First-principles data

LaRh$_2$(111) (Fd$\bar{3}$m) on a MoS$_2$(0001) (R3m) substrate by r2SCAN+rVV10 (remark: this method failed a lab check: work of separation) => work of separation 1.75 J m-2
InVO$_4$(112) (Cmcm) on a TlI(010) (Cmcm) substrate by r2SCAN+rVV10 => work of separation 0.544 J m-2, d$_{min}$ (film–substrate) 2.55 angstrom, dipole potential step across the interface 1.62 eV